Simulation summary

NiIrO4 (I4_1md) by r²SCAN+U → mean Bader basin volume (Ni) 7.9 Å³, mean Bader basin volume (Ir) 10.9 Å³, mean Bader basin volume (O) 10.5 Å³
Cs2Zn3S4 (Ibam) by r²SCAN+rVV10 → mean Bader basin volume (Cs) 34.1 Å³, mean Bader basin volume (Zn) 13.2 Å³, mean Bader basin volume (S) 29.5 Å³
Ca4PdAu (C2/c) by r2SCAN meta-GGA → mean Bader basin volume (Ca) 19.0 Å³, mean Bader basin volume (Pd) 43.0 Å³, mean Bader basin volume (Au) 57.3 Å³
Ca2AgScSe4 (P2/m) by r2SCAN meta-GGA → mean Bader basin volume (Ag) 19.6 Å³, mean Bader basin volume (Ca) 13.7 Å³, mean Bader basin volume (Sc) 11.3 Å³, mean Bader basin volume (Se) 33.2 Å³
SrCaCu4 (Immm) by r2SCAN meta-GGA → mean Bader basin volume (Sr) 19.1 Å³, mean Bader basin volume (Ca) 14.8 Å³, mean Bader basin volume (Cu) 22.6 Å³
Rb3PdBr6 (P2_1/c) by r²SCAN+rVV10 → mean Bader basin volume (Rb) 28.8 Å³, mean Bader basin volume (Pd) 15.4 Å³, mean Bader basin volume (Br) 40.2 Å³
Cs2AgScF6 (Fm-3m) by r2SCAN meta-GGA → mean Bader basin volume (Cs) 32.2 Å³, mean Bader basin volume (Ag) 19.1 Å³, mean Bader basin volume (Sc) 8.1 Å³, mean Bader basin volume (F) 14.8 Å³
SrNi2As2 (I4/mmm) by r2SCAN meta-GGA → mean Bader basin volume (Sr) 18.4 Å³, mean Bader basin volume (Ni) 13.5 Å³, mean Bader basin volume (As) 22.9 Å³